When molybdenum-site chromium (Cr(Mo)) (site 2 of 3) in Mo3WS2Se6 (Pm) (substitution level 1/6) is calculated with M06-SX, the theoretical widest gap near the Fermi level is 1.377 eV and the theoretical gap between filled and empty levels is 1.377 eV. When lanthanum-site yttrium (Y(La)) in double perovskite La2MgGeO6 (substitution level 1/8) is calculated with CAM-B3LYP, the theoretical widest gap near the Fermi level is 9.448 eV and the theoretical gap between filled and empty levels is 9.448 eV.